Calculated properties

With r²SCAN, we obtain for WYMgCaO6 in Cm an E_f of -2.89 eV/atom. With HSE06+D3(BJ), we obtain for Se2PtS6 in C2/m an E_f of 0.00 eV/atom.